Ru (space group P63/mmc), cleavage fracture on a (0001) plane decorated with Al_Ru substitutional defects, 15.79 Al nm⁻² = 1 Al per 2D primitive cell, cell charge q = 0, layer spacing d = 2.13 Å at the cut, Al-bearing surface relaxed after cleavage | r2SCAN | workfunction (of the face with Al): 4.39 eV
Pt (space group Fm-3m), (335)-oriented surface, stepped surface with (111) terraces, unreconstructed | r2SCAN+rVV10 on rescaled PBEsol geometries (remark: not checked against measurements; run without spin, though a magnetic state lies lower) | workfunction: 5.72 eV [expt.: Pt (fcc, Fm-3m): work function 5.6 eV]